Computed values

- nitrided SiO2 on the polar faces of 4H-SiC, mean line of the regular O atoms inside the amorphous SiO2 in a stack: r2SCAN ΔSCF on HSE06 geometries (remark: one small model of the interface) E$_{B}$(O 1s) relative to E$_{VBM}$(4H-SiC), calibrated to one measured peak 531.33 eV
- a-SiO$_{2}$ (4.1 OH/nm²), surface O atom (bonded to Si, and to Si of the adsorbate; 0.4 Å below the adsorbate-free surface's top heavy atom) beside the adsorbed product of the step O-H* + SiMe3(OMe) → O-SiMe2(OMe)* + CH4, θ = 0.69 nm⁻²: r2SCAN ΔSCF on r2SCAN+rVV10 geometries (remark: its lab check passed, but had no case like this; one small patch, and a learned potential made the glass; the surface is metastable, as it has a lower form; the product may have lower forms) O 1s core-electron binding energy (CEBE) from the adsorbate-free substrate's vacuum level on a scale anchored to one measured line 537.83 eV, ΔE$_{B}$(O 1s) relative to the substrate line -0.37 eV, O 1s CLS in the initial-state approximation, relative to the substrate peak -0.39 eV, final-state (screening) contribution to the O 1s binding energy shift from the substrate line 0.02 eV
- Ir(111)-(2×2)-O (θ = 1/4, fcc sites), surface O atom (bonded to 3 Ir, and to Ga of the adsorbate; level with the adsorbate-free surface's top heavy atom) beside intact adsorbed GaEt3, θ = 0.98 nm⁻²: r2SCAN ΔSCF on r2SCAN+rVV10 geometries (remark: its lab check passed, but had no case like this; at best metastable, as a reacted form is lower) O 1s binding energy (referenced to the Fermi level, calibrated to one measured line) 530.50 eV
- clean W(110) surface, O atom (bonded to C, and to 2 W of the surface) of intact adsorbed CO2, θ = 0.88 nm⁻²: PBEsol ΔSCF on r2SCAN+rVV10 geometries (remark: its lab check passed, but had no case like this; at best metastable, as a reacted form is lower) O 1s binding energy (referenced to the Fermi level, calibrated to one measured line) 531.53 eV